atomic F adsorbed on Si(100)-(2×1), with one F on each dimer atom, surface coverage 0.85 /nm² | r²SCAN+rVV10 (remark: a bond of the surface opens) | shortest bond from adsorbate F to surface Si 1.59 Å
low-density amorphous InGaZnO4 (5.24 g/cm³), Ga atom (bonded to 4 O; 3.43 Å from the defect) at interstitial H (charge +1; as a hydroxyl; nearest metals Zn at 2.5 Å, In at 2.7 Å, Ga at 3.2 Å, Ga at 3.4 Å and Zn at 3.5 Å) | r2SCAN meta-GGA (remark: not checked against measurements; a learned potential made the glass; without the cell's charged background, about 0.2 eV higher per unit of positive charge; with the core hole its sign may differ) | initial-state Ga 1s binding-energy shift (relative to its element's mean in the defect-free film) 0.08 eV | initial-state Ga 1s binding-energy shift (relative to the same atom without the defect) -0.08 eV
the reaction CH3C(CH3)N* → CH3C(CH2)N* + H* on Co(0001) | harmonic transition-state theory on optB88-vdW//rev-vdW-DF2 (remark: the same calculation in rev-vdW-DF2 missed its lab check on barriers) | log10 of the forward rate constant in s⁻¹ (200 °C) 3.8 | log10 of the forward rate constant in s⁻¹ (300 °C) 5.3 | log10 of the forward rate constant in s⁻¹ (400 °C) 6.4 | log10 of the backward rate constant in s⁻¹ (300 °C, per site at unit coverages) 5.8
first transition state in the aqueous cleavage of the Si-N bond of Si(NHSiH3)2F-NHSiH3 (a cluster model of silicon nitride) by F⁻ with NH4⁺, 3 further explicit waters, etchant at 1 mol/L, its parts already together, associative path; at this point: Si-F forms | ωB97M-V/SMD//B3LYP-D4 | Si-N Wiberg bond order (bond to the leaving group) 0.79 | intrinsic atomic orbital charge on the central Si 1.83 e | intrinsic atomic orbital charge on the leaving N -1.19 e | Si-F Wiberg bond order (forming bond) 0.08
asymmetric 35° grain boundary (4 -7 7)/(-8 -3 3) in D022 Al3Ti | r²SCAN + Landauer transport (remark: this method missed its lab check on pure metals' clean boundaries; a form of nearly equal energy has another resistance; without spin, though a magnetic state lies lower) | specific resistance 2.39 fΩ m² | mean electron reflection probability (incident from the (4 -7 7) grain) 55.2 % | mean electron reflection probability (incident from the (-8 -3 3) grain) 56.5 % | Landauer conductance per area 0.2338 ×10¹⁵ S/m²
GaN:O (P63mc, [O] = 2.7×10²¹ cm⁻³, 6.25% of N sites), neutral dopants in a periodic supercell, undoped r2SCAN lattice parameters, without SOC | LAK on r²SCAN geometries (remark: the same calculation in HSE06 missed its lab check) | calculated change in the band gap (undoped host with as many electrons in jellium) -0.051 eV | rise of the absorption edge (undoped host with as many electrons in jellium) 2.135 eV | optical effective mass (undoped host with as many electrons in jellium) 0.625 m_e | unscreened plasma energy (undoped host with as many electrons in jellium) 2.46 eV
the reaction Al(CH3)2ClF* → Al(CH3)2Cl* + F* on Al-terminated RuAl(100) | harmonic transition-state theory on rev-vdW-DF2 (remark: this method missed its lab check on barriers) | log10 of the forward rate constant in s⁻¹ (200 °C) 5.8 | log10 of the forward rate constant in s⁻¹ (300 °C) 6.7 | log10 of the forward rate constant in s⁻¹ (400 °C) 7.4 | log10 of the backward rate constant in s⁻¹ (300 °C, per site at unit coverages) 9.7
reaction Ni(acac)* → Ni* + acac* on Si-terminated NiSi2(111), acac: acetylacetonate | harmonic transition-state theory on RPBE//rev-vdW-DF2 (remark: the barrier may be far too high, as the path may not begin at the reactant's lowest pose; an earlier saddle may be higher) | log10 of the forward rate constant in s⁻¹ (200 °C) 10.3 | log10 of the forward rate constant in s⁻¹ (300 °C) 11.0 | log10 of the forward rate constant in s⁻¹ (400 °C) 11.5 | log10 of the backward rate constant in s⁻¹ (300 °C, per site at unit coverages) 9.7